Calculated properties

formula; case; theory; Bader charge of the reacting Mo atom at the transition state [e]; Bader charge of the reacting Ti atom at the transition state [e]; Bader charge of the reacting Cl atom at the transition state [e]
clean Mo(110); "reaction TiCl3* → TiCl2* + Cl* (further dissociation; following TiCl4 → TiCl3* + Cl*; the grafted Ti is bonded to three Mo of the surface), 1.12 nm² cell"; r2SCAN+rVV10; 0.08; 1.28; -0.69